AlTa<sub>2</sub>Zr<sub>3</sub>C<sub>2</sub> (space group P3m1, No. 156), neutral vacancy on the Zr sublattice (site 3 of 3), 32-atom supercell, referenced to the pure elements / TM (remark: doubtful: it includes the strain energy of another functional's geometry) / formation energy 4.89 eV